At the DFT (PBEsol) level, Ti<sub>3</sub>HfO<sub>8</sub> [C222] shows an average electron effective mass of 0.66 mₑ.